Calculated properties

Calculations on Ba3NiO5 [I4/mcm] with r²SCAN+rVV10 yield a density of states within about 0.4 eV of the Fermi level of 0.443 states/eV per atom, a spin polarisation near the Fermi level of -65.01 % and a largest spin moment on one atom of 1.979 μB. Calculations on a neutral Zr vacancy (site 2 of 2) in HfZr2TaN4 [P3m1] (32-atom cell) with hybrid DFT (HSE06) yield a density of states within about 0.4 eV of the Fermi level of 0.271 states/eV per atom. With hybrid DFT (HSE06), we obtain for As incorporated on the O sublattice in rutile-type iridium oxide (on 1 of 16 sublattice sites) a density of states within about 0.4 eV of the Fermi level of 0.317 states/eV per atom. Calculations on Sn incorporated on the Hf sublattice in Y2HfN3 [P-3m1] (on 1 of 4 sublattice sites) with r²SCAN+SOC yield a density of states within about 0.4 eV of the Fermi level of 0.220 states/eV per atom. With SG4, we obtain for a neutral In-on-Sn antisite (5-fold site) in La2Rh4InSn3 [P-4m2] (supercell of 30 atoms) a density of states within about 0.4 eV of the Fermi level of 0.710 states/eV per atom. With hybrid DFT (HSE06), we obtain for V6GeSb [Pm-3] a density of states within about 0.4 eV of the Fermi level of 0.687 states/eV per atom. With hybrid DFT (HSE06), we obtain for As incorporated on the Ge sublattice in Hf2Ge [I4/mcm] (on 1 of 8 sublattice sites) a density of states within about 0.4 eV of the Fermi level of 0.287 states/eV per atom. Calculations on Ba3SrRu4O12 [Pm] with DFT-PBEsol yield a density of states within about 0.4 eV of the Fermi level of 0.561 states/eV per atom, a spin polarisation near the Fermi level of -4.13 % and a largest spin moment on one atom of 0.903 μB. With hybrid DFT (HSE06), we obtain for Zr6FeAs2 [P-62m] a density of states within about 0.4 eV of the Fermi level of 0.679 states/eV per atom. Calculations on Pb incorporated on the Ga sublattice in Co7Ga [Fm-3m] (on 1 of 4 sublattice sites) with r²SCAN+rVV10 yield a density of states within about 0.4 eV of the Fermi level of 0.768 states/eV per atom, a spin polarisation near the Fermi level of -62.19 %, a net spin moment of the cell of 47.49 μB and a largest spin moment on one atom of 1.918 μB. With r²SCAN+SOC, we obtain for Lu2HfIn5 [Cmmm] a density of states within about 0.4 eV of the Fermi level of 0.581 states/eV per atom. With DFT (r2SCAN), we obtain for HfCo2P2 [P-3m1] a density of states within about 0.4 eV of the Fermi level of 0.677 states/eV per atom. With DFT-PBEsol, we obtain for Co incorporated on the Ni sublattice in YNiP [P6_3/mmc] (on 1 of 12 sublattice sites) a density of states within about 0.4 eV of the Fermi level of 0.510 states/eV per atom. Calculations on a neutral Co vacancy in ZrTaCo4 [F-43m] (24-atom cell) with DFT-PBEsol yield a density of states within about 0.4 eV of the Fermi level of 1.344 states/eV per atom, a net spin moment of the cell of 0.000 μB and a largest spin moment on one atom of 0.000 μB. With DFT (LDA), we obtain for Sn incorporated on the Al sublattice (next to 12 Al) in Cu2Al5 [R-3m] (on 1 of 35 sublattice sites) a density of states within about 0.4 eV of the Fermi level of 0.355 states/eV per atom. Calculations on a neutral Y vacancy defect in Y3Rh3In2 [P6_3/mcm] (supercell of 32 atoms) with hybrid DFT (HSE06) yield a density of states within about 0.4 eV of the Fermi level of 0.490 states/eV per atom. With rMS-RPBEl, we obtain for Y2Sc2BBr5 [C2/m] a density of states within about 0.4 eV of the Fermi level of 0.384 states/eV per atom. Calculations on Pd substituting for Co (14-fold site) in Y2Co17 [R-3m] (1 in 34) with DFT (r2SCAN) yield a density of states within about 0.4 eV of the Fermi level of 0.884 states/eV per atom, a spin polarisation near the Fermi level of -66.86 %, a net spin moment of the cell of 55.93 μB and a largest spin moment on one atom of 1.955 μB. Calculations on Hf4ZrSe8Te2 [P3m1] with rev-vdW-DF2 yield a density of states within about 0.4 eV of the Fermi level of 0.200 states/eV per atom. Calculations on molybdenum disilicide [Pnma] with DFT (LDA) yield a density of states within about 0.4 eV of the Fermi level of 0.106 states/eV per atom. With DFT-PBEsol, we obtain for Sb substituting for Ir (site 2 of 2) in FeIr3 [P4/mmm] (1 in 24) a density of states within about 0.4 eV of the Fermi level of 1.085 states/eV per atom, a spin polarisation near the Fermi level of 1.34 % and a largest spin moment on one atom of 2.438 μB. Calculations on a neutral Al interstitial in Zn13Al2 [R-3m] (30-atom cell) with r²SCAN+D4 yield a density of states within about 0.4 eV of the Fermi level of 0.221 states/eV per atom. With DFT-PBEsol, we obtain for a neutral Fe-on-Pt antisite (site 3 of 5) in TaFePt14 [P4/mmm] (supercell of 32 atoms) a density of states within about 0.4 eV of the Fermi level of 1.025 states/eV per atom, a spin polarisation near the Fermi level of -3.81 %, a net spin moment of the cell of 12.26 μB and a largest spin moment on one atom of 3.255 μB. With hybrid DFT (HSE06), we obtain for Zr incorporated on the Y sublattice in Y2Al3Si2 [C2/m] (on 1 of 8 sublattice sites) a density of states within about 0.4 eV of the Fermi level of 0.228 states/eV per atom. With DFT (r2SCAN), we obtain for Se incorporated on the S sublattice (site 3 of 3) in platinum sesquisulfide [C2/m] (on 1 of 18 sublattice sites) a density of states within about 0.4 eV of the Fermi level of 0.224 states/eV per atom. Calculations on the neutral Te self-interstitial in Ni6AlTe2 [Cm] (supercell of 36 atoms) with DFT-PBEsol yield a density of states within about 0.4 eV of the Fermi level of 0.674 states/eV per atom. With r²SCAN+rVV10, we obtain for Ni incorporated on the Co sublattice (12-fold site) in Ti4Co7Ge3Si3 [R3m] (on 1 of 14 sublattice sites) a density of states within about 0.4 eV of the Fermi level of 0.727 states/eV per atom. With DFT-PBEsol, we obtain for Ge incorporated on the Al sublattice (site 1 of 4) in Mg3LaAl8 [P3m1] (12.5% Ge doping) a density of states within about 0.4 eV of the Fermi level of 0.451 states/eV per atom. With DFT-PBEsol, we obtain for a neutral Ni-on-Al antisite (4-fold site) in NiZn2Al6 [P31m] (supercell of 27 atoms) a density of states within about 0.4 eV of the Fermi level of 0.378 states/eV per atom. With AM05, we obtain for Sc3Cu2Zn [P4/mmm] a density of states within about 0.4 eV of the Fermi level of 0.884 states/eV per atom. With DFT-PBEsol, we obtain for a neutral Pt vacancy defect (site 1 of 3) in Ca2Pt4AgGa3 [P-4m2] (supercell of 30 atoms) a density of states within about 0.4 eV of the Fermi level of 0.390 states/eV per atom. With DFT-PBEsol, we obtain for a neutral Zr vacancy defect (site 1 of 2) in Zr2TaWC4 [P2/m] (supercell of 32 atoms) a density of states within about 0.4 eV of the Fermi level of 0.296 states/eV per atom.